DFT results

[hybrid DFT (HSE06)] tetragonal ordered BaZr0.5Ti0.5O3 (P4/mmm), +2.4% [110] uniaxial strain: calculated minimum vertical band gap = 3.257 eV
[DFT-PBEsol] trigonal PbSn2Se3 (P-3m1), -4.5% [0001] uniaxial strain: lattice constant a = 4.308 angstrom, lattice parameter c = 9.940 angstrom, density = 7.085 g/cm^3, average nearest-neighbour interatomic distance = 2.978 angstrom, shortest bond length from Se to its first coordination sphere = 2.968 angstrom, longest Se–neighbour distance in the first coordination sphere = 3.029 angstrom
[MS2] antiperovskite Sc3InN, +1% (001) biaxial strain: average DOS within approximately ±0.2 eV of the Fermi level = 0.501 states/eV per atom
[PBE0@PBE] orthorhombic NaLaZr2O6 (Amm2): calculated bandgap energy = 6.1 eV